Calculated properties

## one Ca atom on free-standing graphene with a Stone-Wales defect, where it lands
r²SCAN+rVV10 results
remark: this method missed its lab check
distance of the atom from the monolayer mid-plane: 1.90 Å

## gaseous C6F12O⁻, doublet, anion of: perfluoro(2-methyl-3-pentanone)
ωB97X-D3(BJ) results
algebraically smallest Hirshfeld charge of an individual fluorine atom: -0.13 e
maximum F partial atomic charge (Hirshfeld): -0.08 e
algebraically smallest Hirshfeld charge of an individual carbon atom: -0.13 e
maximum C partial atomic charge (Hirshfeld): 0.19 e
charge on the O atom from Hirshfeld population analysis (HPA): -0.37 e
min. Hirshfeld spin on one F atom: 0.00

## β-Ga2O3 (C2/m) with Sn on 8.33% of the Ga sites (3.2×10²¹ cm⁻³), periodic array of neutral dopants, site beside 6 O, at the undoped r2SCAN lattice, site symmetry m, no spin-orbit coupling
r²SCAN results
remark: the same calculation in HSE06 missed its lab check
calculated ΔE$_g$ on doping (host-like band edges): -0.151 eV

## clean β-Si$_3$N$_4$(0001) surface, band of the N-C stretch of CH3 bonded to N (mixed with the C-C stretch of CH3 bonded to C; skeletal bend at Si bonded to four N; the lower in wavenumber of 2 such; one mode per cell) at the reacting site after the step Hf(NEtMe)4 → Hf(NEtMe)3* + NEtMe*, 1.5 nm² cell
rev-vdW-DF2 results
remark: the product may have lower forms
mean length of the bonds involved in the stretch: 1.500 Å

## L12 ScGa3 (space group Pm-3m), r2SCAN structure
r²SCAN + SOC results
areal ballistic conductance for transport normal to the (001) plane: 0.814 ×10¹⁵ S/m²
areal ballistic conductance for transport normal to the (110) plane: 0.812 ×10¹⁵ S/m²
areal ballistic conductance for transport normal to the (111) plane: 0.793 ×10¹⁵ S/m²

## clean TiN (100) facet, reaction HfCl4 → HfCl3* + Cl* at a full inhibitor layer of pyridine (bound by pyridine → C5H4N* + ½ H2; 4.5 per nm²), 1.78 nm² cell, gas at 10 Pa
transition-state theory on rev-vdW-DF2//r²SCAN+rVV10 results
remark: not checked against measurements; from a constrained structure, not a true saddle; other bonds change too; the inhibitors move aside, over an unknown barrier; the top may be a constrained point on the way into the layer; with estimated vibrations
activation energy of the reaction from the adsorbed state, from the local Arrhenius slope at 250 °C: 1.90 eV
common logarithm of the forward reaction rate coefficient (per second, from the adsorbed state) at 250 °C: -5.3
base-10 logarithm of the reverse rate coefficient in s⁻¹ at 250 °C: 1.3
log10 of the one-way (forward) rate per site in s⁻¹ at 250 °C, with no reverse reaction: -15.6

## a-InGaZnO (In:Ga:Zn = 5:1:6), O atom (bonded to 2 In and 1 Zn; 2.76 Å from the defect) at an O vacancy holding one H (charge -1; as H on metal; the missing O was bonded to 3 In; nearest metals In at 1.9 Å, In at 2.2 Å, In at 2.4 Å, In at 2.5 Å and Ga at 3.6 Å)
r²SCAN results
remark: not checked against measurements; a learned potential made the glass; it may ionize in a larger cell; metals trap two of the electrons, and in HSE06 such forms are almost never as stable as charge +1; includes a lasting rearrangement of the glass; without the cell's charged background, about 0.2 eV higher per unit of positive charge; with the core hole its sign may differ
initial-state chemical shift of the O 1s binding energy from its mean in the defect-free film: -0.08 eV
initial-state contribution to the O 1s binding energy shift, referenced to the same atom with no defect present: 0.04 eV

## gaseous CrOBr, name: bromooxochromium
ωB97M-V//ωB97X-D3(BJ) results
remark: a ground state's spin is unsure; spin-contaminated
energy of the optimised cation relative to the vertically ionised molecule: -0.25 eV

## amorphous Al$_2$O$_3$ network, one H2 molecule, at one cell's bottleneck, in a ring of 5 Al and 5 O atoms, centred 1.83 Å from the nearest atom of the undisturbed glass, closest contact H to O 1.95 Å, at the transition state
r²SCAN+rVV10 results
remark: a learned potential made the glass
Bader charge q$_{mol}$ of the molecule: -0.03 e
molecular bond length: 0.732 Å
maximum displacement d$_{max}$ of any glass atom: 0.34 Å
host strain energy: 0.45 eV

## monoclinic HfO$_2$ (space group P2$_1$/c, #14), defect pair of a F atom occupying an O lattice site and a N atom occupying an O lattice site, charge +1, spin 1/2, on the O site with 3 Hf at a mean 2.08 Å and the O site with 3 Hf at a mean 2.08 Å, about C1 symmetry, nucleus: Hf with 6 O at 2.04 to 2.23 Å and 1 N at 2.12 Å, 2.12 Å from the atom with the most spin
r²SCAN on HSE06 geometries results
remark: this charge is never the stable one
local spin population from Voronoi analysis: -0.006 electrons

## NH* + O* → OH* + N* on the mixed aluminum–rhodium-terminated (110) surface of RhAl
harmonic transition-state theory on RPBE//rev-vdW-DF2 results
log10 k$_{fwd}$ (s⁻¹ per site, unit coverages) at 200 °C: -8.3
log10 k$_{fwd}$ (s⁻¹ per site, unit coverages) at 300 °C: -4.6
log10 k$_{fwd}$ (s⁻¹ per site, unit coverages) at 400 °C: -2.0
common logarithm of the rate constant of the back reaction in s⁻¹ per site, at 300 °C and unit coverages: 4.6

## clean ruthenium (0001) surface, tricarbonyl(1,3-cyclohexadiene)ruthenium adsorbed on a full inhibitor layer of butanal (bound by butanal → C4H7O* + ½ H2; 3.8 per nm²), less one molecule per cell,, 1.57 nm² cell
r²SCAN+rVV10 results
remark: not checked against measurements; it binds more strongly between the inhibitors; the inhibitors move aside, over an unknown barrier
molecular adsorption energy (negative if bound): -0.74 eV

## Ge(GeH$_3$)F$_2$-GeH$_3$ + CH3COOOH reaction (aqueous Ge-Ge oxidation, cluster model of Ge), 3 further explicit waters, etchant at 1 mol/L, multistep oxidation
ωB97M-V/C-PCM//B3LYP-D4 results
remark: this method missed its lab check; ωB97M-V's barriers for Ge and SiGe are far above those from measured etch rates
ΔG‡ at 25 °C (maximum rise in G from the reactants or any prior minimum): 122.4 kJ/mol
log10 of the Eyring rate constant per bond (s⁻¹) at 25 °C and 1 M etchant: -8.6

## gaseous Ta(NtBu)(NEtMe), name: (tert-butylimido)(ethylmethylamido)tantalum
ωB97M-V//ωB97X-D3(BJ) results
Ta 5d character of the added electron's orbital in the geometry-optimised anion: 90 %
Ta 6s character of the added electron's orbital in the geometry-optimised anion: 6 %
root-mean-square radius of the excess electron's orbital at the optimized anion geometry: 1.5 Å

## otherwise H-passivated Si(001) 2×1 strained +1.5% in plane, reaction Cl* + H* → HCl(g) (recombinative desorption; both atoms leave one Si atom) with both atoms from the first of two neighbouring top atoms that aren't dimerised (SiH-Cl and SiH-H), 2.44 nm² cell
ωB97M-V//r²SCAN+rVV10 with a CCSD(T) cluster correction results
remark: not checked against measurements
net reaction energy to the desorbed, separated products: 2.62 eV
reaction energy to the adsorbed products, before desorption: 2.42 eV
E$_{des}$ (product): 0.20 eV

## SiH$_4$ on Mo(111)
r²SCAN+rVV10//rev-vdW-DF2 results
remark: the same calculation in rev-vdW-DF2 missed its lab check; some starts fell apart, so it may be short-lived
E$_{ads}$ (negative if bound): -1.58 eV